Simulation summary

reaction AlH3(N(CH3)3)* → AlH2(N(CH3)3)* + H* on Al/Ni-terminated NiAl(110) precovered with 1.2 iPr-amd per nm², 1.64 nm² cell, iPr-amd: N,N'-diisopropylacetamidinate
functional: RPBE//rev-vdW-DF2
remark: the clean surface's cell may differ in width
energy of the transition state less that on the clean surface, both relative to the gas: 1.01 eV

gaseous SiBr(OMe)2, name: bromodimethoxosilicon
functional: binary-encounter-Bethe (BEB) theory on G0W0 levels//ωB97X-D3(BJ)
remark: this method missed its lab check
peak total electron-impact ionization cross section: 16.5 Å²

α-aluminum(III) oxide [R-3c], Si_{Al}–C_{O} complex, in its lowest form at each charge
functional: DD-r²SCAN
remark: the supercell may bias an open shell's anisotropy; not checked against measurements
slope of the formation energy with tensile biaxial strain in the (001) plane (charge +1, Fermi level at the valence band top): 38 meV/%
slope of the formation energy with tensile strain under uniaxial stress along [100] (charge +1, Fermi level at the valence band top, minimum over orientations): -11 meV/%
slope of the formation energy with tensile strain under uniaxial stress along [100] (charge +1, Fermi level at the valence band top, maximum over orientations): 34 meV/%

a free-standing (-111) film of 6 cation layers cut from monoclinic (P21/c) ZrO2, with 2 H2O taken up on each face, doped with 1 La for Zr and 1 interstitial H per 44 Å² cell, dopants in the middle layers
functional: LDA on r²SCAN+rVV10 geometries
remark: not checked against measurements; sensitive to the arrangement of H
magnitude of the change on doping in the vacuum-level step: 0.33 eV

aminated m-HfO2(001) holding bridging NH2 and bridging OH at 3.8 and 3.8 per nm² respectively, recoil ejection of H from the surface, kick along the outward normal to the H atom, which has 1 H-O bond to the surface and lies 1.39 Å below the highest atom, 1.06 nm² cell at 0 K
functional: PBEsol on r²SCAN geometries
remark: not checked against measurements
frozen-atom removal energy (to take neutral H far away with every atom frozen): 5.33 eV

additional S atom in a-TiSi, in one cell, at the highest saddle of the easiest endless path, with nearby atoms Si 2.20, Ti 2.25, Ti 2.32, Ti 2.33 Å away
functional: DFT-r2SCAN
remark: a learned potential made the glass
Bader charge of S: -1.41 e
rough partial volume of S: 23.8 Å³
largest displacement of a host atom (one of Si): 0.82 Å

wet-etch step in which aqueous F⁻ breaks the Mo-N bond of MoO2(OH)-NHMoO2OH (a surface cluster model of surface-oxidized molybdenum nitride), 3 further explicit waters, etchant at 1 mol/L, a path on which the metal first binds the new group
functional: r²SCAN-D4/SMD//B3LYP-D4
remark: this method missed its lab check; the metal has fewer neighbors than in many solids, so may react far more easily than its film; the metal may hold too few waters; ωB97M-V's barriers on metals are below measured ones; forms with a further bridge, which can be much lower, were left out
Gibbs energy barrier at 25 °C (largest rise from the reactants or any minimum reached first): 16.0 kJ/mol
log10 of the Eyring rate per bond in s⁻¹ (25 °C, 1 mol/L of etchant): 10.0

a free-standing (011) film of 8 cation layers cut from polar orthorhombic (Pca21) ZrO2, polar axis c, at -1.5% biaxial strain, bare
functional: one-shot HSE06 on r²SCAN+rVV10 orbitals and geometries
remark: not checked against measurements; it may have no barrier to the lower form; only metastable; the k-mesh can miss a band edge
ionisation energy (polarization's positive face): 5.29 eV
ionisation energy (polarization's negative face): 7.07 eV
electron affinity (polarization's positive face): 1.38 eV
electron affinity (polarization's negative face): 3.16 eV
calculated band gap (counting any surface states): 3.91 eV